crystal  symmetry  theory  result
Mn2PdO6  C2/m, No. 12  r2SCAN+U+rVV10  mean net atomic charge of Mn from Bader analysis 1.99 e; mean net atomic charge of Pd from Bader analysis 1.50 e; mean net atomic charge of O from Bader analysis -0.91 e
K5BrCl4  C2/m  r2SCAN + spin-orbit coupling  valence-band spin splitting 0.00 meV; spin-splitting parameter α of the valence band 0.00 eV Å; spin splitting of the conduction band 0.00 meV; k-linear conduction-band spin-splitting coefficient 0.00 eV Å